Simulation summary

Formula, Symmetry, Case, Method, Remark, Result, measured
scheelite LaNbO4 (001), -, 5.8 Å film, optB88-vdW, -, ionization energy 6.74 eV, -
ordered Sn1.5Ge0.5SiN4, "Pm, No. 6", "neutral Sn-on-Si antisite (Sn_Si) (site 2 of 2), 28-atom cell, from the pure elements", GGA-PBEsol, -, formation energy 3.33 eV, -
HfSi, -, "(100) film, about 14 Å thick, with Zr for the outermost Hf", optB88-vdW, -, work function 3.01 eV, -
K2SbNbO6, "Pmm2, No. 25", "neutral O-site vacancy (V_O) (site 5 of 5), 40-atom cell", r²SCAN, -, mean outward shift of the defect site's first shell of neighbours 0.000 Å; largest shift of a host atom 0.041 Å, -
ordered NiP0.5As0.5 (010), "C2/m, No. 12", 7.0 Å film, r²SCAN, -, density of states within about 0.2 eV of the Fermi level 0.435 states/eV per atom, -
VO2(R), -, "(100) facet, 6.9 Å film", MACE-MPA-0 (machine-learned potential), -, surface energy 0.83 J/m2, -
rh-In2O3 (0001), -, 4.9 Å film, MACE-MPA-0+D3(BJ) (machine-learned potential), -, surface energy 1.45 J/m2, -
β-Ge3N4, P63/m, "(0001) surface, 7.7 Å film", HSE06@PBE, -, electron affinity 4.74 eV, -
YTaO4, "P21, No. 4", -, PBE0@PBE, -, calculated band gap 5.76 eV, YTaO4 (phase not stated): optical gap 5.0 eV (luminescence excitation spectrum)
ScSbSeTe2, "R3m, No. 160", "ultrathin sheet, 2 layers", PBE+D3(BJ), doubtful, electron affinity 3.30 eV, -
pyrite-type ZnSe2, -, "neutral Se-site vacancy (V_Se), 24-atom cell, Zn-rich", LDA, doubtful: it includes the strain energy of another functional's geometry, formation energy 0.53 eV, -
ordered W0.5Mo0.5S1.5Se0.5, "P3m1, No. 156", -, GFN1-xTB (tight binding), doubtful: it relaxed to a cell whose proportions differ from the given one's by over 8%, calculated widest gap near the Fermi level 1.297 eV; calculated gap between filled and empty levels 1.297 eV, -
A15 Ta3Sb, -, -, SevenNet-0 (machine-learned potential), -, bulk modulus 219 GPa, -
Pt3S2Se4, C2/m, -, GGA-PBEsol, -, shortest distance between two atoms 2.394 Å, -
MgHgZnS3, P3m1, "(11-20) surface, 7.9 Å film", HSE06@PBE, -, electron affinity 3.88 eV, -
Al3P2As (010), "Imm2, No. 44", 5.9 Å film, PBE+D3, -, ionization energy 5.35 eV, -